At the HSE level, the (010) facet of Cd2OS (space group Cm, monoclinic) (5.8-Å-thick slab) shows a valence band maximum below the vacuum level of 6.32 eV.